Computed values

crystal, theory, remark, electron barrier [eV], hole barrier [eV]
hexagonal magnesium (0001)/tetragonal copper cadmium germanium selenide (001) Schottky contact, r2SCAN+rVV10 with HSE06 band edges, this method failed a lab check: a barrier's change between two metals on one substrate, 0.328, 0.500
cubic vanadium (100)/orthorhombic NdRhO3 (001) Schottky contact, r2SCAN+rVV10 with HSE06 band edges, this method failed a lab check: a barrier's change between two metals on one substrate; 4f levels left out, 0.936, 1.33
tetragonal TaMoN (001)/tetragonal thallium indium diselenide (211) Schottky contact, r2SCAN+rVV10 with HSE06 band edges, this method failed a lab check: a barrier's change between two metals on one substrate, -0.174, 1.12
cubic tantalum (100)/tetragonal zirconium germanate (001) Schottky contact, r2SCAN+rVV10 with HSE06 band edges, this method failed a lab check: a barrier's change between two metals on one substrate, 0.658, 5.16